Formula & Case & Theory & Remark & ¹¹⁵In quadrupole coupling C_Q (eQV_zz/h) [MHz] \\
\hline
amorphous phase of In-Ga-Zn-O with 4:2:3 cation stoichiometry & In atom (bonded to 7 O; to 6 O without the defect; 3.31 Å from the defect) at interstitial H (charge -1; as a hydroxyl; nearest metals Ga at 2.4 Å, Zn at 2.5 Å, Ga at 2.8 Å, Ga at 2.9 Å and In at 3.0 Å) & HSE06 on r²SCAN geometries & such values missed their lab check, which had only other elements; a learned potential made the glass; it may ionize in a larger cell; metals trap two of the electrons, and in HSE06 such forms are almost never as stable as charge +1; includes a lasting rearrangement of the glass & -236 \\
amorphous In-Ga-Zn oxide (In:Ga:Zn = 2:2:1) & In atom (bonded to 5 O; 3.07 Å from the defect) at interstitial H (charge -1; as H on metal; nearest metals Ga at 1.8 Å, In at 1.9 Å, Ga at 2.8 Å, In at 3.1 Å and In at 3.3 Å) & LAK on r²SCAN geometries & such values missed their lab check, which had only other elements; a learned potential made the glass; usually not the lowest form at this charge & -200 \\